Simulation summary

Task: estimate the GGA-PBEsol result for a neutral zinc-site vacancy in triclinic Zn2CaP2 (space group P-1) (biaxially strained by +1.5% in the (10-10) plane, supercell of 30 atoms, pure-element chemical potentials).
Answer: defect formation energy 2.2 eV